DFT results

Within HSE06, MnCoF6 (space group R-3) (remark: not the ground state; doubtful) is found to have a reciprocal of the direction-averaged inverse hole effective mass of 6.878 m_0.

Bi2S2Se (space group Pnnm) was studied in PBEsol (remark: doubtful), where its reciprocal of the direction-averaged inverse hole effective mass equals 0.219 m_0.

Within LDA, BeCdSe2 (space group Pmc21) is found to have a reciprocal of the direction-averaged inverse hole effective mass of 0.334 m_0.

Within rev-vdW-DF2+U, YAsV2O8 (space group I-4m2) is found to have a reciprocal of the direction-averaged inverse hole effective mass of 1.536 m_0.

Within PBEsol, GaAlBN3 (space group Imm2) is found to have a reciprocal of the direction-averaged inverse hole effective mass of 0.621 m_0, a VRH shear modulus G of 144.2 GPa, a Young's modulus (Voigt–Reuss–Hill average) of 359.7 GPa, a Poisson's ratio from the Hill-averaged bulk and shear moduli of 0.247 and a calculated Vickers hardness (empirical relation) of 21.78 GPa.

AgAlTeSe (space group I212121) was studied in r2SCAN, where its reciprocal of the direction-averaged inverse hole effective mass equals 0.491 m_0, its maximum zone-centre vibrational frequency of the computational cell equals 347.2 cm⁻¹ and its enthalpy of mixing ΔH_mix from the I-42d end members AgAlTe2 and AgAlSe2 equals 14.89 meV per atom.

Within r2SCAN, SnSi3O8 (space group Immm) is found to have a reciprocal of the direction-averaged inverse hole effective mass of 1.351 m_0.

Within PBEsol, AlB3SbAs3 (space group Cm) (remark: doubtful: the gap is so narrow that the bands may be inverted) is found to have a reciprocal of the direction-averaged inverse hole effective mass of 0.220 m_0.

Within rSCAN, LiTiRhSi (space group F-43m) (remark: doubtful) is found to have a reciprocal of the direction-averaged inverse hole effective mass of 1.069 m_0.

Within PBEsol, Ag2SiS2Te (space group Imm2) is found to have a reciprocal of the direction-averaged inverse hole effective mass of 0.231 m_0, a VRH shear modulus G of 16.70 GPa, a Young's modulus (Voigt–Reuss–Hill average) of 45.88 GPa, a Poisson's ratio from the Hill-averaged bulk and shear moduli of 0.374 and a polycrystalline longitudinal sound velocity of 4.023 km/s.

SbGaS3 (space group R3c) was studied in WC, where its reciprocal of the direction-averaged inverse hole effective mass equals 0.441 m_0.

HgZnSSe (space group R3m) was studied in r2SCAN, where its reciprocal of the direction-averaged inverse hole effective mass equals 0.175 m_0.